[r2SCAN+U] Cs3NiO3 (P-1): volume = 24.2 Å³ per atom
[r2SCAN] CaC (Cmcm): volume = 22.5 Å³ per atom